Calculated properties

According to ωB97X-D3(BJ), the transition state of the gas-phase protolysis Ir(MeCp)(cod) + CH3OH → Ir(CH3O)(cod) + MeCpH (singlet path; MeCpH: 1-methylcyclopentadiene, cod: 1,5-cyclooctadiene) has an imag. freq. (abs. value) of 781 cm-1 and a sum of Hirshfeld charges on the atoms of the first reactant of 0.06 e.